DFT results

crystal; system; method; remark; result
6-layer MoS₂ film, AbA–CaC–BcB–CaC–AbA–BcB stacked from the bottom; sites lettered from the bottom, anions in capitals; rev-vdW-DF2; not checked against measurements; "interlayer distance between the facing atomic planes of layers 1 and 2 from the bottom 3.016 Å; interlayer distance between the facing atomic planes of layers 2 and 3 from the bottom 3.015 Å; interlayer distance between the facing atomic planes of layers 3 and 4 from the bottom 3.015 Å; interlayer distance between the facing atomic planes of layers 4 and 5 from the bottom 3.015 Å; interlayer distance between the facing atomic planes of layers 5 and 6 from the bottom 3.016 Å"
5-layer MoSe₂ with AbA BcB AbA CaC AbA stacking; sites lettered from the bottom, anions in capitals; rev-vdW-DF2; "not checked against measurements; sensitive to the choice of valence shells"; "interlayer distance between the facing atomic planes of layers 1 and 2 from the bottom 3.152 Å; interlayer distance between the facing atomic planes of layers 2 and 3 from the bottom 3.153 Å; interlayer distance between the facing atomic planes of layers 3 and 4 from the bottom 3.154 Å; interlayer distance between the facing atomic planes of layers 4 and 5 from the bottom 3.155 Å"